Simulation summary

Calculations on Ca8BiAs3O2 (Amm2) with SevenNet-l3i5+D3(BJ) (machine-learned potential) yield a volume per atom of 23 Å³/atom. With MACE-MPA-0 (machine-learned potential), we obtain for orthorhombic BaPbCu2Te4 (Imma, orthorhombic) a volume per atom of 31 Å³/atom. With DFT-HSE06, we obtain for Mg2CoIrSn2 (P-4m2) a volume per atom of 19 Å³/atom. With DFT-HSE06, we obtain for MgTaOs2 (P4/mmm) a volume per atom of 15 Å³/atom.